DFT results

Task: estimate the r2SCAN result for Ru₂BaGe₂ (No. 180).
Answer: volume 21.6 Å³/atom

Task: estimate the r2SCAN result for PdAuSb4 (Amm2).
Answer: volume 25.3 Å³/atom

Q: What does r2SCAN give for CuBaBSe₃ (No. 31)?
A: The volume is 27.5 Å³/atom.

Q: What does r2SCAN give for Zr₃Hf₃N (No. 157)?
A: The volume is 20.2 Å³/atom.